First-principles data

formula & space group & method & result \\
\hline
Au2 Mg1 Pd2 & No. 12 & r2SCAN & imaginary dielectric function ε2 (interband only) at 3 eV 9.9; imaginary dielectric function ε2 (interband only) at 5 eV 5.0 \\
GaBi2 & P6/mmm & r2SCAN+rVV10 & reflectance at a wavelength of 450 nm 68 %; reflectance at a wavelength of 550 nm 66 %; reflectance at a wavelength of 633 nm 79 %; reflectance at a wavelength of 650 nm 81 % \\
Rh & No. 225 & r2SCAN & mean Bader charge on rhodium atoms 0.00 e \\
ZnIBr2 & P1 & r2SCAN+rVV10 & valence-band separation Ev1 − Ev2 0.06 eV \\